Task: estimate the PET-OMat-S (machine-learned potential) result for ferroelectric lithium tantalate (R3c) (biaxial ε∥ = -1.5%, (0001) plane).
Answer: E(ε) − E(0) 3.551 meV atom⁻¹ and mean in-plane stress (negative in compression) -3.548 GPa

Task: estimate the PET-MAD-S 1.6 (machine-learned potential) result for wurtzite magnesium telluride (biaxially strained by +2.4% in the (0001) plane, cell otherwise fixed).
Answer: E(ε) − E(0) 9.583 meV atom⁻¹ and mean in-plane stress (negative in compression) 1.813 GPa

Task: estimate the r2SCAN meta-GGA result for tetragonal iron trigallide (P42/mnm) (biaxial ε∥ = -1%, (001) plane).
Answer: E(ε) − E(0) 2.216 meV atom⁻¹ and mean in-plane stress (negative in compression) -2.145 GPa

Q: What does GFN1-xTB (tight binding) give for monoclinic Ti3CN2 (P21/m) (biaxial ε∥ = -2%, (001) plane)?
A: The E(ε) − E(0) is 10.18 meV atom⁻¹ and the mean in-plane stress (negative in compression) is -9.374 GPa.

Q: What does DFT (PBE) give for orthorhombic WRuIr2O8 (Cmmm) (biaxial ε∥ = +1%, (010) plane) (remark: doubtful)?
A: The E(ε) − E(0) is 4.064 meV atom⁻¹.

Q: What does AM05 give for tetragonal CaIn2Si2 (P4mm) (biaxial ε∥ = +1%, (001) plane)?
A: The E(ε) − E(0) is 1.667 meV atom⁻¹ and the mean in-plane stress (negative in compression) is 0.933 GPa.

Task: estimate the DFT (PBE) result for rhombohedral ordered Sc0.5In0.5N (R-3m) (biaxially strained by +2% in the (0001) plane, cell otherwise fixed).
Answer: E(ε) − E(0) 13.50 meV atom⁻¹ and mean in-plane stress (negative in compression) 8.361 GPa

Task: estimate the SevenNet-0 (machine-learned potential) result for CsSrBr3 (Pnma) (+1% biaxial strain in the (001) plane).
Answer: E(ε) − E(0) 0.549 meV atom⁻¹ and mean in-plane stress (negative in compression) 0.210 GPa